First-principles data

revPBE gives LiCa4GaAs4 (Cm) an electron effective mass m* of 0.14 m₀.

PBEsol+D3 predicts that MgCdSn2O6 (R3) (+1% biaxial strain in the (0001) plane) has an electron effective mass m* of 0.21 m₀.

LDA gives monoclinic PbGeO$_2$ (Cm) an electron effective mass m* of 0.54 m₀.

PBEsol predicts that Pb4SeTe3 (R3m) has an electron effective mass m* of 0.31 m₀.

r2SCAN predicts that hexagonal W$_3$MoS$_8$ (P-6m2) (under 6 GPa) has an electron effective mass m* of 0.46 m₀.

PBEsol predicts that monoclinic yttrium niobate (uniaxially strained by +1.5% along [001]) (remark: doubtful) has an electron effective mass m* of 1.36 m₀.

vdW-DF-cx predicts that hexagonal rubidium telluride (Rb$_2$Te) (P6$_3$/mmc) (under 1.5 GPa) has an electron effective mass m* of 0.23 m₀.

PBE gives a 2D form of Sb$_2$Se$_2$Te (uniaxial strain of +1.5% in the sheet plane, transverse to the shortest primitive vector) an electron effective mass m* of 0.10 m₀.

PBEsol predicts that trigonal Cu$_2$GaAlO$_4$ (P-3m1) has an electron effective mass m* of 0.55 m₀.

PBE gives orthorhombic SnWO$_5$ (Pmn2$_1$) an electron effective mass m* of 0.75 m₀.

LDA gives monoclinic ScGaN$_2$ (Cm) (remark: doubtful) an electron effective mass m* of 0.75 m₀.

PBEsol predicts that tetragonal LaYLu$_2$O$_6$ (P4/mmm) has an electron effective mass m* of 0.70 m₀.

PW91 gives rhombohedral NaLiTaNbO$_6$ (R3) an electron effective mass m* of 1.28 m₀.

PBE gives a 2D form of vanadium pentoxide (V$_2$O$_5$) (uniaxial ε = -1.2% along the shortest lattice translation) an electron effective mass m* of 2.50 m₀.

PBE+rVV10L predicts that cubic perovskite yttrium orthoaluminate has an electron effective mass m* of 0.46 m₀.

r2SCAN gives rhombohedral Cu$_3$TeS$_3$Cl (R3m) ((0001) plane strained biaxially by +1%) an electron effective mass m* of 0.63 m₀.

PBE+D3(BJ) predicts that a sheet of InSe (+3% biaxial strain in its plane) has an electron effective mass m* of 0.17 m₀.

GLLB-SC gives triclinic lithium ditungstate (Li$_2$W$_2$O$_7$) (P-1) ((001) plane strained biaxially by -2%) (remark: doubtful) an electron effective mass m* of 3.93 m₀.

PBE+D3(BJ) predicts that orthorhombic disilicon dinitride oxide (Si$_2$N$_2$O) (Cmc2$_1$) ((010) plane strained biaxially by -3%) has an electron effective mass m* of 1.10 m₀.

r2SCAN predicts that orthorhombic HfWO$_5$ (Pmn2$_1$) ((100) plane strained biaxially by +1%) has an electron effective mass m* of 0.82 m₀.

PBE+D3 predicts that Na3OCl (Pm-3m) (on the lattice of Na3OBr) has an electron effective mass m* of 0.36 m₀.

r2SCAN+rVV10 gives Ga4AlN5 (R3m) an electron effective mass m* of 0.19 m₀.

SCAN gives monoclinic InGa$_3$Al$_2$N$_6$ (Cm) an electron effective mass m* of 0.21 m₀.

LDA predicts that cubic lithium oxide (Li$_2$O) (Pn-3m) has an electron effective mass m* of 0.56 m₀.